Computed values

With rev-vdW-DF2, we obtain for Al/Ni-terminated NiAl(110) with N in a subsurface interstitial position (1.4 × 10¹⁴ N atoms/cm², most stable position down to a depth of 2.15 Å) a vibrational wavenumber of N in the frozen host (lowest of its three modes) of 282 cm-1, a vibrational wavenumber of N in the frozen host (intermediate mode of three) of 460 cm-1 and a highest of the three vibrational frequencies of N (host atoms fixed) of 689 cm-1.
With rev-vdW-DF2, we obtain for Al/Ir-terminated IrAl(110) with N in a subsurface interstitial position (2.0 × 10¹⁴ N atoms/cm², most stable position in the 2.15–4.3 Å depth range) (remark: a whole plane shifted sideways, so it may depend on the slab's size) a vibrational wavenumber of N in the frozen host (lowest of its three modes) of 414 cm-1, a vibrational wavenumber of N in the frozen host (intermediate mode of three) of 482 cm-1 and a highest of the three vibrational frequencies of N (host atoms fixed) of 786 cm-1.
With r²SCAN, we obtain for an extra N atom in amorphous Ti37Al27C36 (in one cell, at the highest saddle of the easiest endless path, with nearby atoms Al 1.84, Ti 2.01, Al 2.08, Ti 2.47 Å away) (remark: a learned potential made the glass; no mode is imaginary here, as the unstable one also moves the host) a vibrational frequency ν_min of N (lowest of 3 modes, fixed host) of 39 cm-1, a frequency of the second-lowest of the three nitrogen vibrational modes with the host held fixed of 466 cm-1 and a highest of the three N vibrational frequencies with host atoms fixed of 629 cm-1.
Calculations on an added nitrogen atom in amorphous WSi₂ (in one cell, at the highest saddle of the easiest endless path, with nearby atoms Si 1.79, Si 1.83, W 2.13, W 2.16 Å away) with r²SCAN (remark: a learned potential made the glass; no mode is imaginary here, as the unstable one also moves the host) yield a vibrational frequency ν_min of N (lowest of 3 modes, fixed host) of 81 cm-1, a frequency of the second-lowest of the three nitrogen vibrational modes with the host held fixed of 594 cm-1 and a highest of the three N vibrational frequencies with host atoms fixed of 694 cm-1.
With rev-vdW-DF2, we obtain for atomic nitrogen incorporated interstitially just below the (111)-oriented Ir surface (N coverage 5.2 atoms/nm² (3 per cell), most weakly bound atom at its most stable subsurface site within 2.15 Å of the surface, the rest staying adsorbed) a vibrational wavenumber of N in the frozen host (lowest of its three modes) of 659 cm-1, a vibrational wavenumber of N in the frozen host (intermediate mode of three) of 672 cm-1 and a highest of the three vibrational frequencies of N (host atoms fixed) of 744 cm-1.
Calculations on atomic nitrogen incorporated interstitially just below the (100)-oriented Cu surface (1.7 × 10¹⁴ N atoms/cm², most stable position in the 2.15–4.3 Å depth range) with rev-vdW-DF2 yield a vibrational wavenumber of N in the frozen host (lowest of its three modes) of 465 cm-1, a vibrational wavenumber of N in the frozen host (intermediate mode of three) of 514 cm-1 and a highest of the three vibrational frequencies of N (host atoms fixed) of 519 cm-1.
With rev-vdW-DF2, we obtain for subsurface interstitial N under the Ru(0001) surface (the most weakly bound atom of an adsorbed layer of 10.5 N atoms/nm² (6 per cell), with the others left on the surface, most stable site up to 2.15 Å deep) a vibrational wavenumber of N in the frozen host (lowest of its three modes) of 585 cm-1, a vibrational wavenumber of N in the frozen host (intermediate mode of three) of 593 cm-1 and a highest of the three vibrational frequencies of N (host atoms fixed) of 773 cm-1.
With rev-vdW-DF2, we obtain for atomic N on the Si-terminated hexagonal MoSi2(10-11) surface (nitrogen in the energetically favored site, area density 1.4 nm⁻²) a vibrational wavenumber of N in the frozen host (lowest of its three modes) of 383 cm-1, a vibrational wavenumber of N in the frozen host (intermediate mode of three) of 481 cm-1 and a highest of the three vibrational frequencies of N (host atoms fixed) of 660 cm-1.